First-principles data

Task: estimate the PBE result for a chlorine substitutional on sulfur (Cl_S) in a sheet of tin disulfide (site fraction 1/24).
Answer: computed widest gap near the Fermi level 1.481 eV and computed gap between filled and empty levels 0.000 eV

Task: estimate the PBEsol result for Ga substituting for Al in Ti2RuAl [P4/mmm] (25% Ga) (remark: doubtful: the average over energy may be far from the value at the Fermi level itself, and can even change the other way).
Answer: density of states within about 0.4 eV of the Fermi level 0.819 states/eV per atom

Task: estimate the r2SCAN result for BaPtZnGa [R3m, rhombohedral].
Answer: density of states within about 0.2 eV of the Fermi level 0.449 states/eV per atom and mean Fermi velocity 5.914 10⁵ m/s

Q: What does PBEsol+D3(BJ) give for the (0001) surface of SnO2 [P3121] (12.5 Å film) (remark: doubtful: it includes the strain energy of another functional's geometry)?
A: The surface energy is 0.5 J/m².

Q: What does PBE+D3(BJ) give for an ultrathin sheet of ScSbSeTe₂ [R3m, rhombohedral] (thickness of 3 layers) (remark: doubtful)?
A: The work function is 5.6 eV.

Q: What does PBEsol give for the Mn₂SiGe (100) surface [P2₁, monoclinic] (13.7 Å slab)?
A: The mean distance to the nearest neighbour is 2.339 Å, the distance between the film's outermost nuclei is 12.45 Å and the shortest distance between two atoms is 2.290 Å.

Q: What does LDA give for the HfWN₂ (112̄0) surface [P6̄m2, hexagonal] (3.7 Å slab)?
A: The work function is 3.5 eV.

Q: What does r2SCAN give for the Al₂AsSb (112̄0) surface [R3m, rhombohedral] (6.3 Å slab)?
A: The surface energy is 0.7 J/m².

Task: estimate the PBE result for the SnSiO₄ (100) surface [Pmn2₁, orthorhombic] (5.9 Å slab).
Answer: computed band gap 1.4 eV

Q: What does MEAM (force field) give for the omega-titanium (101̄0) surface (18.5 Å slab)?
A: The surface energy is 2.8 J/m².
As measured, Ti (P63/mmc) has a mean surface energy of 1.7 J/m².

Q: What does HSE06@PBE give for the GaAlN₂ (112̄0) surface [P3m1, trigonal] (9.5 Å slab)?
A: The electron affinity is 3.2 eV.

Task: estimate the SCAN result for the CdPbO₂ (010) surface [P2₁/m, monoclinic] (8.0 Å slab).
Answer: electron affinity 3.0 eV